the aqueous cleavage of the Si-Cl bond of Si(SiH3)3-Cl (a cluster model of silicon after a halogen's etch) by F⁻, 3 further explicit waters, etchant at 1 mol/L, associative path
functional: ωB97M-V/SMD//B3LYP-D4
remark: this method missed its lab check; no saddle was found, so a constrained structure stands in for it; in ωB97M-V/SMD it lies below a neighboring minimum, so is no barrier from that side
free energy of the Si–F bond-forming transition state TS1 relative to the isolated reactants at 25 °C: 29.0 kJ/mol